Simulation summary

CoP [Pnma] by MS2 => net spin moment 0.14 μ_B/atom
haydeeite (Cu3Mg(OH)6Cl2) by MS2 => net spin moment 0.17 μ_B/atom